First-principles data

crystal & case & functional & remark & energy of mixing from Hf4S3Se5 and Hf4S3Te5 as such sheets [meV/atom] \\
\hline
ordered HfS$_{0.75}$TeSe$_{0.25}$ & free-standing 2D crystal & GGA-PBEsol & doubtful: it includes the strain energy of another functional's geometry & -0.292 \\
ordered HfS$_{0.75}$Te$_{0.75}$Se$_{0.5}$ & free-standing 2D crystal & SevenNet-l3i5 (machine-learned potential) & - & 0.388 \\